Calculations on ZnAl4S7 (C2) (temperature: 300) with Boltzmann equation in PET-MAD, on a structure that the potential relaxed and DFT didn't yield a mean lattice thermal conductivity at 300 K by the Boltzmann equation in a learned potential of 10.73 W/(m K), a lattice thermal conductivity in its best direction at 300 K by the Boltzmann equation in a learned potential of 12.29 W/(m K), a lattice thermal conductivity in its worst direction at 300 K by the Boltzmann equation in a learned potential of 9.58 W/(m K), a ratio of the best direction's lattice thermal conductivity to the worst's at 300 K by the Boltzmann equation in a learned potential of 1.28, a mean lattice thermal conductivity with one isotope of each element at 300 K by the Boltzmann equation in a learned potential of 10.99 W/(m K) and a mean width of the phonons, as a share of their frequency, at 300 K by the Boltzmann equation in a learned potential of 0.77 %.

Calculations on Na2CuAuO4 (P2/m) (temperature: 300) with Boltzmann equation in PET-MAD, on a structure that the potential relaxed and DFT didn't yield a mean lattice thermal conductivity at 300 K by the Boltzmann equation in a learned potential of 10.87 W/(m K), a lattice thermal conductivity in its best direction at 300 K by the Boltzmann equation in a learned potential of 24.89 W/(m K), a lattice thermal conductivity in its worst direction at 300 K by the Boltzmann equation in a learned potential of 2.57 W/(m K), a ratio of the best direction's lattice thermal conductivity to the worst's at 300 K by the Boltzmann equation in a learned potential of 9.67, a mean lattice thermal conductivity with one isotope of each element at 300 K by the Boltzmann equation in a learned potential of 10.93 W/(m K) and a mean width of the phonons, as a share of their frequency, at 300 K by the Boltzmann equation in a learned potential of 2.76 %.

With Boltzmann equation in PET-MAD, on a structure that the potential relaxed and DFT didn't, we obtain for KCa2ScO4 (Cmmm) (temperature: 300, grain: 20) a mean lattice thermal conductivity at 300 K by the Boltzmann equation in a learned potential of 8.48 W/(m K), a lattice thermal conductivity in its best direction at 300 K by the Boltzmann equation in a learned potential of 9.83 W/(m K), a lattice thermal conductivity in its worst direction at 300 K by the Boltzmann equation in a learned potential of 7.68 W/(m K), a ratio of the best direction's lattice thermal conductivity to the worst's at 300 K by the Boltzmann equation in a learned potential of 1.28, a mean lattice thermal conductivity with one isotope of each element at 300 K by the Boltzmann equation in a learned potential of 8.55 W/(m K) and a mean width of the phonons, as a share of their frequency, at 300 K by the Boltzmann equation in a learned potential of 2.24 %.

With Boltzmann equation in PET-MAD, on a structure that the potential relaxed and DFT didn't, we obtain for Zn2Al2SnAs4Se (I-4m2) (temperature: 300) a mean lattice thermal conductivity at 300 K by the Boltzmann equation in a learned potential of 15.33 W/(m K), a lattice thermal conductivity in its best direction at 300 K by the Boltzmann equation in a learned potential of 17.79 W/(m K), a lattice thermal conductivity in its worst direction at 300 K by the Boltzmann equation in a learned potential of 10.42 W/(m K), a ratio of the best direction's lattice thermal conductivity to the worst's at 300 K by the Boltzmann equation in a learned potential of 1.71, a mean lattice thermal conductivity with one isotope of each element at 300 K by the Boltzmann equation in a learned potential of 15.97 W/(m K) and a mean width of the phonons, as a share of their frequency, at 300 K by the Boltzmann equation in a learned potential of 0.69 %.

With Boltzmann equation in PET-OMat, on a structure that the potential relaxed and DFT didn't, we obtain for Mg2Fe2Te2O9 (Pbam) (temperature: 300) a mean lattice thermal conductivity at 300 K by the Boltzmann equation in a learned potential of 2.21 W/(m K), a lattice thermal conductivity in its best direction at 300 K by the Boltzmann equation in a learned potential of 2.50 W/(m K), a lattice thermal conductivity in its worst direction at 300 K by the Boltzmann equation in a learned potential of 1.95 W/(m K), a ratio of the best direction's lattice thermal conductivity to the worst's at 300 K by the Boltzmann equation in a learned potential of 1.28, a mean lattice thermal conductivity with one isotope of each element at 300 K by the Boltzmann equation in a learned potential of 2.21 W/(m K) and a mean width of the phonons, as a share of their frequency, at 300 K by the Boltzmann equation in a learned potential of 3.30 %.

Calculations on K4Ga4Ge19 (P-43n) (temperature: 300) with Boltzmann equation in PET-MAD, on a structure that the potential relaxed and DFT didn't yield a mean lattice thermal conductivity at 300 K by the Boltzmann equation in a learned potential of 3.00 W/(m K), a lattice thermal conductivity in its best direction at 300 K by the Boltzmann equation in a learned potential of 3.00 W/(m K), a lattice thermal conductivity in its worst direction at 300 K by the Boltzmann equation in a learned potential of 3.00 W/(m K), a ratio of the best direction's lattice thermal conductivity to the worst's at 300 K by the Boltzmann equation in a learned potential of 1.00, a mean lattice thermal conductivity with one isotope of each element at 300 K by the Boltzmann equation in a learned potential of 3.05 W/(m K) and a mean width of the phonons, as a share of their frequency, at 300 K by the Boltzmann equation in a learned potential of 1.58 %.

Calculations on ordered PtTe0.5S0.5 (P4_22_12) (temperature: 300) with Boltzmann equation in PET-MAD, on a structure that the potential relaxed and DFT didn't yield a mean lattice thermal conductivity at 300 K by the Boltzmann equation in a learned potential of 1.39 W/(m K), a mean lattice thermal conductivity with one isotope of each element at 300 K by the Boltzmann equation in a learned potential of 1.40 W/(m K), a mean width of the phonons, as a share of their frequency, at 300 K by the Boltzmann equation in a learned potential of 1.21 %, a share of the lattice thermal conductivity that is tunnelling between modes at 300 K by the Boltzmann equation in a learned potential of 15.33 %, a share of the heat-carrying phonons' scattering that is by four-phonon collisions at 300 K by the Boltzmann equation in a learned potential of 5.6 % and a free path beyond which half of the heat is carried at 300 K by the Boltzmann equation in a learned potential of 29.6 nm.

With Boltzmann equation in PET-MAD, on a structure that the potential relaxed and DFT didn't, we obtain for LiTaO2 (P6_3/mmc) (temperature: 300) a mean lattice thermal conductivity at 300 K by the Boltzmann equation in a learned potential of 22.09 W/(m K), a lattice thermal conductivity in its best direction at 300 K by the Boltzmann equation in a learned potential of 29.30 W/(m K), a lattice thermal conductivity in its worst direction at 300 K by the Boltzmann equation in a learned potential of 7.68 W/(m K), a ratio of the best direction's lattice thermal conductivity to the worst's at 300 K by the Boltzmann equation in a learned potential of 3.81, a mean lattice thermal conductivity with one isotope of each element at 300 K by the Boltzmann equation in a learned potential of 22.16 W/(m K) and a mean width of the phonons, as a share of their frequency, at 300 K by the Boltzmann equation in a learned potential of 2.23 %.

Calculations on HgZnSnTe4 (P-42_1m) (temperature: 300) with Boltzmann equation in PET-MAD, on a structure that the potential relaxed and DFT didn't yield a mean lattice thermal conductivity at 300 K by the Boltzmann equation in a learned potential of 1.21 W/(m K), a lattice thermal conductivity in its best direction at 300 K by the Boltzmann equation in a learned potential of 1.21 W/(m K), a lattice thermal conductivity in its worst direction at 300 K by the Boltzmann equation in a learned potential of 1.21 W/(m K), a ratio of the best direction's lattice thermal conductivity to the worst's at 300 K by the Boltzmann equation in a learned potential of 1.01, a mean lattice thermal conductivity with one isotope of each element at 300 K by the Boltzmann equation in a learned potential of 1.23 W/(m K) and a mean width of the phonons, as a share of their frequency, at 300 K by the Boltzmann equation in a learned potential of 2.26 %.

Calculations on RbKTiMoN4 (Pca2_1) (temperature: 300) with Boltzmann equation in PET-MAD, on a structure that the potential relaxed and DFT didn't yield a mean lattice thermal conductivity at 300 K by the Boltzmann equation in a learned potential of 1.33 W/(m K), a lattice thermal conductivity in its best direction at 300 K by the Boltzmann equation in a learned potential of 1.38 W/(m K), a lattice thermal conductivity in its worst direction at 300 K by the Boltzmann equation in a learned potential of 1.30 W/(m K), a ratio of the best direction's lattice thermal conductivity to the worst's at 300 K by the Boltzmann equation in a learned potential of 1.06, a mean lattice thermal conductivity with one isotope of each element at 300 K by the Boltzmann equation in a learned potential of 1.33 W/(m K) and a mean width of the phonons, as a share of their frequency, at 300 K by the Boltzmann equation in a learned potential of 5.58 %.

With Boltzmann equation in PET-MAD, on a structure that the potential relaxed and DFT didn't, we obtain for Y2Sc2Te3Se2S2 (P-1) (temperature: 300) a mean lattice thermal conductivity at 300 K by the Boltzmann equation in a learned potential of 2.27 W/(m K), a lattice thermal conductivity in its best direction at 300 K by the Boltzmann equation in a learned potential of 3.05 W/(m K), a lattice thermal conductivity in its worst direction at 300 K by the Boltzmann equation in a learned potential of 1.14 W/(m K), a ratio of the best direction's lattice thermal conductivity to the worst's at 300 K by the Boltzmann equation in a learned potential of 2.66, a mean lattice thermal conductivity with one isotope of each element at 300 K by the Boltzmann equation in a learned potential of 2.30 W/(m K) and a mean width of the phonons, as a share of their frequency, at 300 K by the Boltzmann equation in a learned potential of 2.13 %.

Calculations on Ca2ZnSb2 (Cmc2_1) (temperature: 300) with Boltzmann equation in PET-MAD, on a structure that the potential relaxed and DFT didn't yield a mean lattice thermal conductivity at 300 K by the Boltzmann equation in a learned potential of 1.02 W/(m K), a lattice thermal conductivity in its best direction at 300 K by the Boltzmann equation in a learned potential of 1.35 W/(m K), a lattice thermal conductivity in its worst direction at 300 K by the Boltzmann equation in a learned potential of 0.71 W/(m K), a ratio of the best direction's lattice thermal conductivity to the worst's at 300 K by the Boltzmann equation in a learned potential of 1.91, a mean lattice thermal conductivity with one isotope of each element at 300 K by the Boltzmann equation in a learned potential of 1.03 W/(m K) and a mean width of the phonons, as a share of their frequency, at 300 K by the Boltzmann equation in a learned potential of 4.39 %.